DFT results

the Ba-Mg-Zn-Ga compound BaMgZn2Ga2 in P-3m1 was studied in HSE06 hybrid DFT (remark: doubtful: it includes the strain energy of another functional's geometry), where its formation enthalpy equals -0.31 eV per atom. Within rev-vdW-DF2, BaSrGeS4 in P21/m (remark: doubtful: it includes the strain energy of another functional's geometry) is found to have a formation enthalpy of -1.59 eV per atom. HgPb3Te4 in Pm-3m was studied in PET-OMat-S (machine-learned potential), where its formation enthalpy equals -0.29 eV per atom. Within PET-MAD-S 1.6 (machine-learned potential), scandium gallium fluoride (Sc2GaF9) in P-3m1 is found to have a formation enthalpy of -3.82 eV per atom. A 2D slab of Sb4SSeTe4 in Cm (1 ML) was studied in DFT-LDA (remark: doubtful: it includes the strain energy of another functional's geometry), where its formation enthalpy equals -0.08 eV per atom. Cs2Rb2TeSSe4 in Cm was studied in MS0, where its formation enthalpy equals -0.93 eV per atom. BaSr3Rh4Co4Sn8 in I4mm was studied in HSE06 hybrid DFT, where its formation enthalpy equals -0.32 eV per atom. Hf4Mn in I4/m was studied in r2SCAN meta-GGA, where its formation enthalpy equals 0.02 eV per atom. A 2D slab of NbW4S5Se5 in Cm (1 ML) was studied in r2SCAN+D3(BJ), where its formation enthalpy equals -0.78 eV per atom. thallium zirconium selenide (Tl2ZrSe3) in P21/m was studied in DFT (PBEsol), where its formation enthalpy equals -0.87 eV per atom. the V-Fe compound V2Fe in P-3m1 was studied in HSE06 hybrid DFT (remark: doubtful: it includes the strain energy of another functional's geometry), where its formation enthalpy equals 0.17 eV per atom. platinum(IV) selenide in Pa-3 was studied in MACE-MPA-0 (machine-learned potential), where its formation enthalpy equals -0.22 eV per atom.